First-principles data

Compound, Space group, Case, Method, Computed band gap [eV]
half-Heusler MgNiSb, F-43m, -, r2SCAN, 0.0
MgCdZn4Se2Te4, C222, -, HSE06, 2.1
Al3 Mo2 Ru1, "P6₃/mmc, #194", keeping the Nb₂RuAl₃ lattice, PBEsol, 0.0
ordered In₀.₂₅Ga₀.₅Al₀.₂₅P, "P4̄2m, #111", -, PBEsol+D3(BJ), 1.3